GGA-PBEsol run on TlSbO₃ (#148) (remark: doubtful) finished: me* = 1.80 mₑ
r²SCAN run on trigonal tellurium (#152), biaxial ε∥ = -1%, (0001) plane finished: me* = 0.09 mₑ [experiment: unstrained Te (P3121): electron mass 0.08 m_e (density-of-states)]
mBJ run on MgCdGeSiO₆ (#146), +3% (0001) biaxial strain, out-of-plane dimension fixed finished: me* = 0.38 mₑ
GFN1-xTB (tight binding) run on WMoSe₄ (#12), ε = -4.5% along [010], all other strain components zero (remark: doubtful) finished: me* = 0.63 mₑ
PBE+D3(BJ) run on Al₄Te₂SeS (#157) finished: me* = 0.54 mₑ
r²SCAN run on Ba2BiTaO6 (R-3), -1.6% biaxial strain in the (0001) plane finished: me* = 0.52 mₑ
DFT-LDA run on InSc2AlO6 (R3) finished: me* = 0.47 mₑ
MS2 run on TiGeSi₂O₈ (#44) finished: me* = 1.39 mₑ
GLLB-SC run on CuGaPCl (#24), biaxial ε∥ = -1%, (001) plane (remark: doubtful) finished: me* = 0.22 mₑ
GFN1-xTB (tight binding) run on AlB3N2P2 (R3m), at 6 GPa (remark: doubtful: the gap is so narrow that the bands may be inverted) finished: me* = 0.32 mₑ
revPBE run on Y₃BiO₄Se₂ (#38), +1% (010) biaxial strain, out-of-plane dimension fixed finished: me* = 0.95 mₑ
GGA-PBEsol run on Ge3Si3N8 (C2), -1% biaxial strain in the (010) plane finished: me* = 0.39 mₑ
mBJ run on Mg₂Zn₃O₅ (#160), ε = -3% along [0001], all other strain components zero finished: me* = 0.38 mₑ
PBE+D3(BJ) run on HfZrSnS₆ (#156), biaxial ε∥ = +1%, (0001) plane finished: me* = 0.57 mₑ
GGA-PBEsol run on cubic spinel trigermanium tetranitride finished: me* = 0.39 mₑ
RPBE run on In₄Ga₃BN₈ (#6) finished: me* = 0.08 mₑ